Formula	Symmetry	Case	Method	Remark	Result
MgHfNi4	F-43m	-3.6% biaxial strain in the (001) plane	hybrid DFT (HSE06)	-	calculated electronic band gap 0.00 eV
trigonal InGa3P2As2	P3m1, no. 156	-	DFT (r2SCAN)	-	lattice parameter a 3.998 Å; c lattice constant 13.21 Å; ρ_calc 4.867 g/cc; mean nearest-neighbour distance 2.417 Å
monoclinic Sn2S3Se	C2/m, no. 12	-	r2SCAN+D3(BJ)	doubtful	orientationally averaged effective hole mass (harmonic average) 0.733 m_e
La4Al3	R-3	-	DFT (r2SCAN)	-	volume per atom 28.6 Å^3/atom